HSE predicts that Y3LaTe4F4 (P2/m, No. 10) (remark: doubtful: the cell and its end members may not have kept one structure) has an energy of mixing from LaTeF and YTeF in the R-3m structure of 45.55 meV/atom.
r²SCAN gives YLaTe2F2 (P2/m, No. 10) (remark: doubtful: the cell and its end members may not have kept one structure) an energy of mixing from LaTeF and YTeF in the R-3m structure of 13.10 meV/atom.